Calculated properties

1. N2O/W(110): rev-vdW-DF2 (remark: this method missed its lab check on binding energies; some starts fell apart, so it may be short-lived) G_ads (harmonic), 10 Pa, 200 °C 0.37 eV, G_ads (harmonic), 10 Pa, 300 °C 0.59 eV, G_ads (harmonic), 10 Pa, 400 °C 0.80 eV
2. CH3CHCHC(CH3)O adsorbed on the Al/Rh termination of RhAl(110): r²SCAN+rVV10//rev-vdW-DF2 (remark: the same calculation in rev-vdW-DF2 missed its lab check on binding energies) G_ads (harmonic), 10 Pa, 200 °C -0.46 eV, G_ads (harmonic), 10 Pa, 300 °C -0.16 eV, G_ads (harmonic), 10 Pa, 400 °C 0.14 eV
3. CH3CH2CH2CH3/Ru(0001): r²SCAN+rVV10//rev-vdW-DF2 (remark: the same calculation in rev-vdW-DF2 missed its lab check on binding energies) G_ads (harmonic), 10 Pa, 200 °C 0.40 eV, G_ads (harmonic), 10 Pa, 300 °C 0.63 eV, G_ads (harmonic), 10 Pa, 400 °C 0.86 eV
4. Rh(MeCp)(chd) adsorbed on Rh(111), chd: 1,3-cyclohexadiene: r²SCAN+rVV10//rev-vdW-DF2 (remark: the same calculation in rev-vdW-DF2 missed its lab check on binding energies; the slab's lower magnetic state isn't used) G_ads (harmonic), 10 Pa, 200 °C -0.45 eV, G_ads (harmonic), 10 Pa, 300 °C -0.18 eV, G_ads (harmonic), 10 Pa, 400 °C 0.09 eV
5. Si3H8 on Ru/Si-terminated RuSi(110) (CsCl prototype): optB88-vdW//rev-vdW-DF2 (remark: the same calculation in rev-vdW-DF2 missed its lab check on binding energies; an adsorbate has partly split) G_ads (harmonic), 10 Pa, 200 °C -1.96 eV, G_ads (harmonic), 10 Pa, 300 °C -1.65 eV, G_ads (harmonic), 10 Pa, 400 °C -1.34 eV
6. surface-bound CO on silicon-terminated NiSi2(111): optB88-vdW//rev-vdW-DF2 (remark: the same calculation in rev-vdW-DF2 missed its lab check on binding energies) G_ads (harmonic), 10 Pa, 200 °C 0.84 eV, G_ads (harmonic), 10 Pa, 300 °C 1.06 eV, G_ads (harmonic), 10 Pa, 400 °C 1.27 eV
7. Si2H6/Mo(111): RPBE//rev-vdW-DF2 (remark: the same calculation in rev-vdW-DF2 missed its lab check on binding energies; some starts fell apart, so it may be short-lived) G_ads (harmonic), 10 Pa, 200 °C 0.15 eV, G_ads (harmonic), 10 Pa, 300 °C 0.41 eV, G_ads (harmonic), 10 Pa, 400 °C 0.67 eV
8. chd adsorbed on Si-terminated tetragonal MoSi2(112), chd: 1,3-cyclohexadiene: r²SCAN+rVV10//rev-vdW-DF2 (remark: the same calculation in rev-vdW-DF2 missed its lab check on binding energies) G_ads (harmonic), 10 Pa, 200 °C -0.71 eV, G_ads (harmonic), 10 Pa, 300 °C -0.42 eV, G_ads (harmonic), 10 Pa, 400 °C -0.13 eV
9. surface-bound C2H2 on silicon-terminated CoSi2(111): RPBE//rev-vdW-DF2 (remark: the same calculation in rev-vdW-DF2 missed its lab check on binding energies) G_ads (harmonic), 10 Pa, 200 °C -0.54 eV, G_ads (harmonic), 10 Pa, 300 °C -0.27 eV, G_ads (harmonic), 10 Pa, 400 °C -0.01 eV
10. surface-bound SiO on silicon-terminated NbSi2(10-12): optB88-vdW//rev-vdW-DF2 (remark: the same calculation in rev-vdW-DF2 missed its lab check on binding energies) G_ads (harmonic), 10 Pa, 200 °C -1.42 eV, G_ads (harmonic), 10 Pa, 300 °C -1.17 eV, G_ads (harmonic), 10 Pa, 400 °C -0.92 eV
11. Al bearing 3 CH3CH(CH2)CH3 ligands, adsorbed on the mixed Al–Ir-terminated (110) facet of IrAl: optB88-vdW//rev-vdW-DF2 (remark: the same calculation in rev-vdW-DF2 missed its lab check on binding energies) G_ads (harmonic), 10 Pa, 200 °C -0.49 eV, G_ads (harmonic), 10 Pa, 300 °C -0.17 eV, G_ads (harmonic), 10 Pa, 400 °C 0.14 eV
12. EtCpH adsorbed on Al-terminated RuAl(100), EtCpH: 1-ethylcyclopentadiene: rev-vdW-DF2 (remark: this method missed its lab check on binding energies) G_ads (harmonic), 10 Pa, 200 °C -0.09 eV, G_ads (harmonic), 10 Pa, 300 °C 0.21 eV, G_ads (harmonic), 10 Pa, 400 °C 0.50 eV
13. SiHCl3 adsorbed on Si-terminated TaSi2(10-12): r²SCAN+rVV10//rev-vdW-DF2 (remark: the same calculation in rev-vdW-DF2 missed its lab check on binding energies; some starts fell apart, so it may be short-lived) G_ads (harmonic), 10 Pa, 200 °C 0.78 eV, G_ads (harmonic), 10 Pa, 300 °C 1.01 eV, G_ads (harmonic), 10 Pa, 400 °C 1.24 eV
14. BH2N(C(CH3)(NCH(CH3)2))(CH(CH3)2) adsorbate on the (0001) face of cobalt: optB88-vdW//rev-vdW-DF2 (remark: the same calculation in rev-vdW-DF2 missed its lab check on binding energies) G_ads (harmonic), 10 Pa, 200 °C -0.71 eV, G_ads (harmonic), 10 Pa, 300 °C -0.37 eV, G_ads (harmonic), 10 Pa, 400 °C -0.04 eV
15. Al(C2H5)2(CH3) adsorbed on Al-terminated Al3Ti(110): optB88-vdW//rev-vdW-DF2 (remark: the same calculation in rev-vdW-DF2 missed its lab check on binding energies; some starts fell apart, so it may be short-lived) G_ads (harmonic), 10 Pa, 200 °C 0.43 eV, G_ads (harmonic), 10 Pa, 300 °C 0.72 eV, G_ads (harmonic), 10 Pa, 400 °C 1.02 eV
16. surface-bound AlH2F on aluminum-terminated Al3Ta(110): RPBE//rev-vdW-DF2 (remark: the same calculation in rev-vdW-DF2 missed its lab check on binding energies) G_ads (harmonic), 10 Pa, 200 °C -0.28 eV, G_ads (harmonic), 10 Pa, 300 °C -0.02 eV, G_ads (harmonic), 10 Pa, 400 °C 0.24 eV
17. surface-bound HN(CH3)2 on PtSi (011) in the b < a < c axis setting, Si-terminated: optB88-vdW//rev-vdW-DF2 (remark: the same calculation in rev-vdW-DF2 missed its lab check on binding energies) G_ads (harmonic), 10 Pa, 200 °C -0.35 eV, G_ads (harmonic), 10 Pa, 300 °C -0.10 eV, G_ads (harmonic), 10 Pa, 400 °C 0.16 eV
18. Al(CH3CH(CH2)CH3)3 adsorbed on Al/Sc-terminated Al3Sc(111): rev-vdW-DF2 (remark: this method missed its lab check on binding energies) G_ads (harmonic), 10 Pa, 200 °C -0.11 eV, G_ads (harmonic), 10 Pa, 300 °C 0.20 eV, G_ads (harmonic), 10 Pa, 400 °C 0.50 eV
19. AlHCl2/Ir(111): optB88-vdW//rev-vdW-DF2 (remark: the same calculation in rev-vdW-DF2 missed its lab check on binding energies; a bond is so stretched that an adsorbate may be little more than its pieces) G_ads (harmonic), 10 Pa, 200 °C -1.69 eV, G_ads (harmonic), 10 Pa, 300 °C -1.43 eV, G_ads (harmonic), 10 Pa, 400 °C -1.18 eV
20. CO2–ScSi(010) adsorption system (scandium/silicon surface termination, Miller indices in the c < a < b setting): r²SCAN+rVV10//rev-vdW-DF2 (remark: the same calculation in rev-vdW-DF2 missed its lab check on binding energies; the program warned about an electronic state) G_ads (harmonic), 10 Pa, 200 °C -1.26 eV, G_ads (harmonic), 10 Pa, 300 °C -1.01 eV, G_ads (harmonic), 10 Pa, 400 °C -0.76 eV
21. cyclo[C(CH2CH3)(SiCl3)CHCHCHCH] adsorbed on Ni/Si-terminated NiSi(010) (axes b < a < c): r²SCAN+rVV10//rev-vdW-DF2 (remark: the same calculation in rev-vdW-DF2 missed its lab check on binding energies) G_ads (harmonic), 10 Pa, 200 °C -0.93 eV, G_ads (harmonic), 10 Pa, 300 °C -0.60 eV, G_ads (harmonic), 10 Pa, 400 °C -0.28 eV
22. SiH2Br2* on Si-terminated t-WSi2(112): rev-vdW-DF2 (remark: this method missed its lab check on binding energies) G_ads (harmonic), 10 Pa, 200 °C 0.77 eV, G_ads (harmonic), 10 Pa, 300 °C 1.01 eV, G_ads (harmonic), 10 Pa, 400 °C 1.25 eV
23. SiI2/TiSi(210) adsorption system (Si-terminated surface, crystal axes chosen so that b < c < a): optB88-vdW//rev-vdW-DF2 (remark: the same calculation in rev-vdW-DF2 missed its lab check on binding energies; a bond is so stretched that an adsorbate may be little more than its pieces) G_ads (harmonic), 10 Pa, 200 °C -1.57 eV, G_ads (harmonic), 10 Pa, 300 °C -1.30 eV, G_ads (harmonic), 10 Pa, 400 °C -1.04 eV
24. surface-bound SiBr4 on silicon-terminated Mo5Si3(110): r²SCAN+rVV10//rev-vdW-DF2 (remark: the same calculation in rev-vdW-DF2 missed its lab check on binding energies) G_ads (harmonic), 10 Pa, 200 °C 0.74 eV, G_ads (harmonic), 10 Pa, 300 °C 0.99 eV, G_ads (harmonic), 10 Pa, 400 °C 1.24 eV